formula  method  μ_spin(Os) [Bohr magnetons]
C14 YOs2  optB86b-vdW  0.00
beta-pyrochlore CsOs2O6  MS2  0.00